When interstitial W in zinc-blende GaAs (F-43m) (charge 0) is calculated with r2SCAN (remark: such values missed their lab check; one k-point can split like atoms by about 0.3 eV), the mean initial-state As 3d binding energy shift of 6 atoms at 2.9 Å from the defect centre, relative to the pristine crystal is 0.00 eV and the mean initial-state As 3d binding energy shift of 4 atoms at 5.0 Å from the defect centre, relative to the pristine crystal is 0.10 eV. When the gas-phase reaction HfCl3(NHiPr) → HfHCl3 + HN=CMe2 is calculated with transition-state theory on r²SCAN-D4//PBE0-D3(BJ) (remark: not checked against measurements; the saddle lies below the separated products), the log10 of the high-pressure-limit unimolecular rate constant k∞ in s⁻¹ at 200 °C is -4.8, the log10 of the high-pressure-limit unimolecular rate constant k∞ in s⁻¹ at 300 °C is -0.7 and the log10 of the high-pressure-limit unimolecular rate constant k∞ in s⁻¹ at 400 °C is 1.4. When an O atom (bonded to Mo) of intact adsorbed MoO2Cl2 on bare Cu(111) (coverage 1.14 per nm²) is calculated with PBEsol ΔSCF on r²SCAN+rVV10 geometries (remark: not checked against measurements; partly dissociated, with a bond stretched by over 18%; at best metastable, as a reacted form is lower), the O 1s core-electron binding energy shift (ΔCEBE) relative to O bound to Mo in an isolated MoO₂Cl₂ molecule once the adsorbate-free substrate's work function is added is -3.55 eV. We ran r2SCAN on the 9 non-hydroxyl O atoms (those within 4 Å of the defect) at interstitial H (charge -1; as a hydroxyl; nearest metals Zn at 2.5 Å, Zn at 2.6 Å, Ga at 2.9 Å, In at 3.4 Å and Ga at 3.5 Å) in amorphous oxide with a metal composition of In:Ga:Zn = 1:1:2 (remark: not checked against measurements; a learned potential made the glass; metals trap two of the electrons, and in HSE06 such forms are almost never as stable as charge +1; without the cell's charged background, about 0.2 eV higher per unit of positive charge) and found that its initial-state contribution to the mean oxygen 1s binding-energy shift from the same atoms in the absence of the defect is 0.01 eV. We ran PBE0-D3(BJ)//ωB97X-D3(BJ) on the dissociative (e,2e) reaction of gas-phase BeBr yielding Be⁺ and atomic Br (remark: not checked against measurements) and found that its thermochemical threshold E_th(0 K) is 12.40 eV. We ran HSE06 on an oxygen vacancy near the a-Al₂O₃/β-Ga₂O₃(-201) interface (1.1 Å into the β-Ga2O3 from interface 1, total charge +2, reaction: H in the O vacancy + H on a nearby anion → the vacancy + H2) (remark: one path at one site in one model; the reactants have a lower arrangement; not checked against measurements) and found that its E_a,fwd is 0.49 eV and its energy of reaction (final minus initial state) is 0.27 eV. When an O atom (bonded to 1 In and 2 Ga; to 1 In and 3 Ga without the defect; 3.28 Å from the defect) at interstitial H (charge -1; as a hydroxyl; nearest metals In at 2.5 Å, In at 2.7 Å, Ga at 2.9 Å, In at 3.0 Å and Ga at 3.0 Å) in amorphous InGaZnO4 of low density (5.53 g/cm³) is calculated with r2SCAN (remark: not checked against measurements; a learned potential made the glass; it may ionize in a larger cell; metals trap two of the electrons, and in HSE06 such forms are almost never as stable as charge +1; without the cell's charged background, about 0.2 eV higher per unit of positive charge; with the core hole its sign may differ), the ΔE_B(O 1s, initial state) with respect to the pristine-film O average is -0.07 eV and the initial-state contribution to the O 1s binding energy shift, referenced to the same atom with no defect present is -0.21 eV. When the reaction Zr(OCH3)2* + CH3OH(g) → Zr(OCH3)3* + H* (on O) at a top Zr atom (originally bonded to 6 O) on clean m-ZrO₂(-111) (1.33 nm² surface cell) is calculated with HSE06-D3(BJ)//r²SCAN+rVV10 (remark: not checked against measurements; a state may be metastable), the reaction energy for uptake of the ligand is -1.08 eV. We ran ωB97M-V//ωB97X-D3(BJ) on the ligand-exchange pathway from WOCl₄ + BH₃ to WH(O)Cl₃ + BH₂Cl in the gas phase (remark: not checked against measurements) and found that its ΔH of reaction at 298 K is -28.4 kJ/mol, its Gibbs free energy of reaction at 100 °C and 1 bar is -40.6 kJ/mol, its Gibbs free energy of reaction at 200 °C and 1 bar is -43.9 kJ/mol, its Gibbs free energy of reaction at 300 °C and 1 bar is -47.0 kJ/mol and its Gibbs free energy of reaction at 400 °C and 1 bar is -50.2 kJ/mol. We ran optB88-vdW//rev-vdW-DF2 on EtCp-covered Ir(111) (surface cell area 1.03 nm²) (remark: not checked against measurements; a forced packing, past saturation) and found that its average formation energy per adsorbed species at 3.9 per square nanometre, relative to CH₄ and H₂ in the gas phase is 5.99 eV. We ran r2SCAN on Mg at the Σ5 (001) twist grain boundary in fcc Rh (substituting on the most open Rh site, one solute atom per 0.72 nm²) (remark: this method missed its lab check) and found that its segregation energy ΔE_seg from a bulk Rh substitutional site (negative if bound) is -0.42 eV. When e + WOCl₄(C₂H₄) → C₂H₄ + WOCl₄+ + 2e (dissociative ionization, gas phase) is calculated with PBE0-D3(BJ)//ωB97X-D3(BJ) (remark: not checked against measurements), the thermochemical threshold E_th(0 K) is 10.52 eV. When free-standing 1T-HfS₂ monolayer with Cr at the Hf site is calculated with r²SCAN+rVV10 (remark: depends on the cell's size; not checked against measurements), the formation energy when neutral (from bcc Cr and hcp Hf) is 3.73 eV. When the solid phase of Nb₂Cl₁₀ (molecular crystal, sp. gr. C2/m, Z(primitive) = 3) is calculated with rev-vdW-DF2, the density is 2.849 g/cm3, the lattice parameter (unique axis) is 17.777 angstrom and the frequency of the lowest optical mode at the Γ point is 28 1/cm. When a rhodium substitutional on aluminum (Rh_{Al}) in α-aluminium oxide is calculated with r²SCAN with HSE06 band edges (remark: a charge may not be stable; a further charge may be stable; the carriers may be the host's own), the highest stable defect charge state is 3 e. When a single gas-phase pair of neutral Mn and Re atoms (lowest-lying state found, rV(r)/(Z_1Z_2) in atomic units) is calculated with scalar-relativistic r²SCAN (remark: not checked against measurements), the screening function of the repulsive pair potential at 0.7 Å is 0.0178, the screening function of the repulsive pair potential at 0.8 Å is 0.0113 and the screening function of the repulsive pair potential at 0.9 Å is 0.00724.